Calculated properties

When Ti-doped polar orthorhombic HfO2 (Pca2₁) with Ti on 6.25% of cation sites ((111) film with ε_xx = ε_yy = 0% in the film plane, one Hf30Ti2O64 SQS supercell, homogeneous reversal via space group Pbcm, O atoms traversing the cation planes) is calculated with HSE06 on r2SCAN+rVV10 geometries (remark: not checked against measurements), the polarization reversal barrier is 181.6 meV per formula unit.
We ran rev-vdW-DF2 on the band of the Si-O stretch of O bonded to Hf and Si (mixed with the Hf-O stretch of O bonded to Hf and Si; motion of the slab's own bonds; one mode per cell) at the reacting site after the step O-HfCl3* + H2S → O-HfCl2(SH)* + HCl (earlier: HfCl4 binds at O-H and loses Cl as HCl) on Q³ α-cristobalite SiO2(101) surface (4.9 SiOH nm⁻²) (lateral cell size 1.6 nm²) (remark: not checked against measurements; the product may have lower forms) and found that its IR band intensity per simulation cell (electric field along the surface normal) is 300 km/mol.
When a Zn atom (bonded to 4 O at 1.90 to 2.05 Å) in InGaZnO4 (amorphous, quench rate = 3 K/ps) (pristine, quenched model 1) is calculated with LAK on r2SCAN geometries (remark: such values missed their lab check; a learned potential made the glass), the ⁶⁷Zn quadrupole coupling constant (C_Q) is 27.7 MHz.
When a surface O atom (bonded to H and 2 Al; donating an H bond to O; 2.5 Å below the adsorbate-free surface's top heavy atom) beside intact adsorbed WOCl4 on amorphous Al2O3 with 7.2 OH groups/nm² (at a coverage of 0.90/nm²) is calculated with r2SCAN+rVV10 (remark: one small patch, and a learned potential made the glass; the surface is metastable, as it has a lower form; a bond of the surface opens), the bond distance R(O–H) is 1.01 Å, the minimum O–Al bond length is 1.78 Å, the longest O–Al bond length is 1.79 Å and the length of the hydrogen bond donated to oxygen, measured between H and the acceptor is 1.65 Å.
We ran binary-encounter-Bethe (BEB) theory on Hartree-Fock orbitals with an ωB97M-V threshold on gaseous Ir(hfac)(CO)2 (name: dicarbonyl(hexafluoroacetylacetonato)iridium) (remark: not checked against measurements; Hartree-Fock's electronic state may differ from DFT's) and found that its total ionisation cross section σ_ion for 70 eV electrons is 23.3 Å², its total ionisation cross section σ_ion for 100 eV electrons is 24.6 Å², its total ionisation cross section σ_ion for 200 eV electrons is 22.0 Å², its total ionisation cross section σ_ion for 500 eV electrons is 14.2 Å² and its total ionisation cross section σ_ion for 1000 eV electrons is 8.99 Å².
We ran ωB97M-V//PBE0-D3(BJ) on gaseous Cu(thd)2 (thd: 2,2,6,6-tetramethyl-3,5-heptanedionato) and found that its spin multiplicity of the lowest-energy spin state is 2.
When the reaction CHO2* → H* + CO2 at a full inhibitor layer of HCOOH (bound by HCOOH → CHO2* + ½ H2; 5.6 per nm²) on pristine TiN(100) (lateral cell area: 1.78 nm²) is calculated with transition-state theory on rev-vdW-DF2//r2SCAN+rVV10 (remark: r2SCAN+rVV10 missed its lab check on layers' densities and losses; a higher saddle may lie on the way), the Arrhenius parameter E_a for the forward rate constant at 250 °C is 1.96 eV, the common logarithm of the forward-reaction rate coefficient in s⁻¹ at 250 °C is -4.6 and the log10 of the backward rate constant (s⁻¹) at 250 °C is 12.4.
When decomposition of surface-bound CH3CHCH to CH3CCH* and H* on Ru/Si-terminated CsCl-type RuSi (110) is calculated with r2SCAN+rVV10//rev-vdW-DF2 (remark: the same calculation in rev-vdW-DF2 missed its lab check), the activation barrier relative to the adsorbed reactant is 0.89 eV.
When an O atom (bonded to 2 Ga at 1.84 to 1.85 Å and 1 In at 2.37 Å; 1.9 Å from the defect's centre; 3.8 Å into the amorphous InGaZnO4 from the interface) at a Ga vacancy with added H (charge 0; 2.8 Å into the amorphous InGaZnO4 from the interface) in a stack of amorphous SiO2 on amorphous InGaZnO4 is calculated with PBEsol ΔSCF on HSE06 geometries (remark: atoms' shifts narrowly missed their lab check; one small model of the interface; includes a wider rearrangement of the stack), the oxygen 1s binding energy minus its average over the interior of the amorphous InGaZnO4 lacking the defect is -0.03 eV, the O 1s initial-state shift with respect to the average binding energy in the interior of the amorphous InGaZnO4 without the defect is -0.23 eV and the final-state relaxation component of the oxygen 1s photoemission shift from the average line inside the amorphous InGaZnO4 before the defect is introduced is 0.20 eV.
When a Si dangling bond (backed by two Si and one Ge, a centre of the Pb family) near the interface of SiO2 on Si0.5Ge0.5(001) strained to Si (0.9 Å into the Si0.5Ge0.5 from interface 1, total charge +1, reaction: Si-H + H on an anion → bare Si + H2) is calculated with HSE06 (remark: one path at one site in one model; the reactants have a lower arrangement; this method missed its lab check), the activation energy of the forward reaction is 0.63 eV and the ΔE_rxn is 0.43 eV.
We ran RPBE//rev-vdW-DF2 on SiH2OC(CH3)(CHC(CH3)(O))(ads) → acac(ads) + SiH2(ads) on NiSi(111) (Ni/Si-terminated) (acac: acetylacetonate) (remark: a lower path, on which other bonds change too, may exist) and found that its activation barrier relative to the adsorbed reactant is 0.71 eV.
When N(CH3)2-covered Si-terminated Mo5Si3(110) (simulation cell of 1.01 nm² in the surface plane) is calculated with RPBE//rev-vdW-DF2 (remark: not checked against measurements; a forced packing, past saturation), the E_f/adsorbate (mean) at 7.0 per nm², gas references CH4, NH3 and H2 is 3.62 eV.
When a vacuum-separated HfO2 (100) slab containing 6 cation planes and constructed from the non-centrosymmetric orthorhombic structure (space group Pca2_1) (polar axis: c, surface substitution: O by NH, 1 per face, cell area: 25 Å²) is calculated with r2SCAN+rVV10 (remark: not checked against measurements; sensitive to the arrangement of H; the k-mesh can miss a band edge), the IP (average of both sides) is 5.80 eV, the mean of the top- and bottom-surface EAs is 2.37 eV and the calculated E_g (counting any surface states) is 3.43 eV.
When the reaction AlH2(hfac)* → AlH(hfac)* + H* on Ru(0001) (hfac: hexafluoroacetylacetonate) is calculated with harmonic transition-state theory on optB88-vdW//rev-vdW-DF2 (remark: the same calculation in rev-vdW-DF2 missed its lab check on barriers), the log10 of the rate constant of the forward reaction in s⁻¹ at 200 °C is 12.8, the log10 of the rate constant of the forward reaction in s⁻¹ at 300 °C is 12.8, the log10 of the rate constant of the forward reaction in s⁻¹ at 400 °C is 12.8, the base-10 logarithm of the per-site reverse rate constant in s⁻¹ at 300 °C and unit coverages is 11.7 and the log10 of the reactive sticking coefficient at 300 °C is 0.0.
When GaN (space group P63mc) (wurtzite structure, under a constant hydrostatic pressure of 4 GPa, in shear on (0001) along [1-100], other stresses relaxed, stress and strain counted from the hydrostatic state) is calculated with r2SCAN, the min. Ga-N distance at max. stress (neighbors defined at zero strain) is 1.89 Å and the maximum Ga–N bond length at peak stress (bonds as defined in the unstrained crystal) is 2.07 Å.
We ran ωB97M-V/SMD//B3LYP-D4 with 12 explicit outer waters on aqueous-phase [Mn(C2H8N2)(H2O)4]2+ (octahedral, sextet, ligand bound by 2 amine N; ligand, in any protonation state: ethylenediamine) (remark: a structure keeps a stray imaginary mode) and found that its total charge on the outer waters from IAO population analysis is 0.38 e.
We ran LDA on r2SCAN+rVV10 geometries on a P4mm PbTiO3(001) slab between two SrO-terminated SrRuO3(001) electrodes held at the same potential (17 cation planes thick, ending in TiO2, cubic perovskite SrRuO3 strained to fit the film, abrupt single-domain model, with Sn in place of all the outermost cations at its top interface, at the top electrode) (remark: the same calculation in r2SCAN+rVV10 missed its lab check; sensitive to spin; a band edge is near the Fermi level in r2SCAN+rVV10, so carriers may spill into the film; carriers spilled into the film in r2SCAN+rVV10, so barriers and fields reflect a pinned band edge, not the interface; includes any change in the interface's bonding) and found that its Φ_n(P away from electrode) − Φ_n(P toward electrode) is 1.14 eV.
When the band of the rock of SiH2 bonded to two Si (the lower in wavenumber of 2 such; one mode per cell) at the reacting site before the step H* + H* → H2(g) (with one atom from each of two neighbouring top atoms that aren't dimerised (SiH-H and SiH-H); each site atom also has an outer H) on H-terminated Si(001)-(2×1) (lateral cell size 2.4 nm²) is calculated with rev-vdW-DF2 (remark: less sure, as it couples to atoms that were held), the harmonic vibrational wavenumber ν̃ is 368 cm⁻¹.
When ZrCl4 on a distorted clean cubic TaN(100) surface (adsorbed as the whole molecule, 0.65 per square nanometre) is calculated with r2SCAN+rVV10 (remark: the thin slab distorts; the surface is metastable, as it has a lower form), the shortest Zr(adsorbate)-Ta(surface) bond length is 2.90 Å, the shortest Cl(adsorbate)-Ta(surface) bond length is 2.51 Å, the shortest Zr(adsorbate)-N(surface) bond length is 2.17 Å and the maximum change in Zr–Cl bond length upon adsorption is 0.241 Å.
We ran HSE06 ΔSCF on a Zn atom (bonded to 1 H at 1.69 Å and 3 O at 1.92 to 1.98 Å; bonded to the added H; 1.4 Å into the amorphous InGaZn4O7 from the interface) at an O vacancy with added 2 H (charge +2; 1.4 Å into the amorphous Al2O3 from the interface) in a stack of amorphous InGaZn4O7 capped with amorphous Al2O3 (remark: atoms' shifts narrowly missed their lab check; one small model of the interface; includes a wider rearrangement of the stack) and found that its zinc 2p binding energy minus its average over the interior of the amorphous InGaZn4O7 lacking the defect is 0.73 eV.
We ran r2SCAN+rVV10 on the reaction Zn* + F* + Si(CH3)3(OCH3)(g) → Zn(OCH3)* + SiF(CH3)3(g) at a top Zn atom (originally bonded to 4 F and 1 O) on fluorinated wurtzite ZnO(10-10), with 11.9 F per nm² (1.34 nm² cell) (remark: not checked against measurements; the surface is metastable, as it has a lower form) and found that its reaction energy of ligand uptake is -0.58 eV.
When HfCl4 adsorbed on a full inhibitor layer of butanal (bound by butanal → C4H8O*; 0.9 per nm²) on amorphous Si3N4 with surface densities of 4.3 NH2 and 4.3 NH per nm² (lateral cell area: 1.16 nm²) is calculated with r2SCAN+rVV10 (remark: one patch of a glass that a learned potential made; the slab has a lower form), the shortest distance from the molecule's Cl to the surface's H is 2.17 Å, the shortest distance from the molecule's Hf to the surface's N is 2.39 Å, the Hf height of the precursor above the pristine layer's top heavy atom is -2.7 Å and the net charge of the adsorbed molecule by Bader charge analysis is -0.14 e.
When interstitial As in 4H-SiC (space group P63mc) is calculated with r2SCAN with HSE06 band edges (remark: a lower state may be missing; the guest may have taken a host atom's site; such peaks were too low in GaN), the E_em (radiative e⁻ capture, initial charge +2) is 1.18 eV.
We ran harmonic transition-state theory on r2SCAN+rVV10//rev-vdW-DF2 on the reaction CH3CH* → CH3C* + H* on Al-terminated Al3Ta(110) (remark: the same calculation in rev-vdW-DF2 missed its lab check on barriers) and found that its log10 of the rate constant of the forward reaction in s⁻¹ at 200 °C is 4.9, its log10 of the rate constant of the forward reaction in s⁻¹ at 300 °C is 6.4, its log10 of the rate constant of the forward reaction in s⁻¹ at 400 °C is 7.4 and its base-10 logarithm of the per-site reverse rate constant in s⁻¹ at 300 °C and unit coverages is 10.9.